Formula & Space group & System & Functional & Result \\
\hline
MoSi & P4/nmm & neutral B interstitial defect, 32-atom cell & r²SCAN+SOC & electronic DOS in a window of about ±0.4 eV centered on the Fermi energy 0.351 states/eV per atom \\
V$_{2}$GaC & R3m & - & r2SCAN & electronic DOS in a window of about ±0.4 eV centered on the Fermi energy 0.523 states/eV per atom \\
Mg$_{6}$FeO$_{8}$ & Fm-3m & N-on-O substitution (5-fold site), 1 in 16 & r2SCAN & electronic DOS in a window of about ±0.4 eV centered on the Fermi energy 0.055 states/eV per atom; near-E$_{F}$ spin polarization 63.38 %; total magnetic moment per cell 7 μ_B; maximum local spin moment 3.274 μ_B \\
WMo$_{2}$Ru$_{5}$ & Fmm2 & neutral W on the Ru site (site 1 of 3), 32-atom cell & HSE06 & electronic DOS in a window of about ±0.4 eV centered on the Fermi energy 0.698 states/eV per atom \\